Calculated properties

sodium lanthanum sulfate (NaLa(SO₄)₂) (P-1), holes
functional: r2SCAN + spin-orbit coupling
remark: The holes are so heavy that they may hop rather than move in bands, which the calculation assumes
absolute Seebeck coefficient S(T = 300 K) at doping level N = 1e+18 cm⁻³: 729 uV/K
absolute Seebeck coefficient S(T = 300 K) at doping level N = 1e+19 cm⁻³: 530 uV/K
absolute Seebeck coefficient S(T = 300 K) at doping level N = 1e+20 cm⁻³: 332 uV/K
absolute Seebeck coefficient S(T = 300 K) at doping level N = 1e+21 cm⁻³: 133 uV/K

TlHPO3 (P21/c), holes
functional: HSE06 + spin-orbit coupling
absolute Seebeck coefficient S(T = 300 K) at doping level N = 1e+18 cm⁻³: 622 uV/K
absolute Seebeck coefficient S(T = 300 K) at doping level N = 1e+19 cm⁻³: 424 uV/K
absolute Seebeck coefficient S(T = 300 K) at doping level N = 1e+20 cm⁻³: 230 uV/K
absolute Seebeck coefficient S(T = 300 K) at doping level N = 1e+21 cm⁻³: 70 uV/K

In₂Sn₂O₇ (Fd-3m), holes
functional: HSE06 + spin-orbit coupling
absolute Seebeck coefficient S(T = 300 K) at doping level N = 1e+18 cm⁻³: 653 uV/K
absolute Seebeck coefficient S(T = 300 K) at doping level N = 1e+19 cm⁻³: 455 uV/K
absolute Seebeck coefficient S(T = 300 K) at doping level N = 1e+20 cm⁻³: 265 uV/K
absolute Seebeck coefficient S(T = 300 K) at doping level N = 1e+21 cm⁻³: 101 uV/K

PbC₄NH₅S₂ (P-1), holes
functional: r2SCAN + spin-orbit coupling
absolute Seebeck coefficient S(T = 300 K) at doping level N = 1e+18 cm⁻³: 590 uV/K
absolute Seebeck coefficient S(T = 300 K) at doping level N = 1e+19 cm⁻³: 393 uV/K
absolute Seebeck coefficient S(T = 300 K) at doping level N = 1e+20 cm⁻³: 208 uV/K
absolute Seebeck coefficient S(T = 300 K) at doping level N = 1e+21 cm⁻³: 61 uV/K